Calculated properties

CCSD(T)//ωB97X-D3(BJ) run on vapor-phase conversion of ZrF4 to Zr(N(CH3)2)F3 by protonolysis with HN(CH3)2 (byproduct HF) (remark: the same calculation in ωB97M-V missed its lab check on transition metals' reaction enthalpies) finished: reaction enthalpy at 298 K = 92.7 kJ/mol
r2SCAN-D4//ωB97X-D3(BJ) run on gas-phase formation of Mo(CH3O)F4 and HF from MoF5 and CH3OH by protonolysis (remark: the same calculation in ωB97M-V missed its lab check on transition metals' reaction enthalpies) finished: reaction enthalpy at 298 K = -27.5 kJ/mol
PW6B95-D3(BJ)//ωB97X-D3(BJ) run on W(CH3)Cl4 + Al(CH3)3 → W(CH3)2Cl3 + Al(CH3)2Cl (gas-phase ligand exchange) (remark: not checked against measurements; strong spin-orbit coupling is left out) finished: reaction enthalpy at 298 K = -66.7 kJ/mol
r2SCAN-D4//ωB97X-D3(BJ) run on the gas-phase oxidative addition Ir(acac)(cod) + CH3OH → IrH(CH3O)(acac)(cod), acac: acetylacetonate, cod: 1,5-cyclooctadiene (remark: the same calculation in ωB97M-V missed its lab check on transition metals' reaction enthalpies; a species has a lower, rearranged form) finished: reaction enthalpy at 298 K = 14.9 kJ/mol